Computed values

Crystal & Symmetry & Case & Theory & Remark & ¹¹⁹Sn isotropic hyperfine parameter [MHz] & Anisotropic ¹¹⁹Sn hyperfine coupling constant b (A∥ = a + 2b) [MHz] \\
\hline
rutile SnO2 & P42/mnm & C on O's site, charge +3, spin 1/2, about C1 symmetry, nucleus: Sn with 5 O at 2.00 to 2.04 Å, 2.81 Å from the atom with the most spin & r2SCAN on HSE06 geometries & this charge is never the stable one; a lower, rearranged state exists; the isotropic part lacks core polarization & -466 & -36.1 \\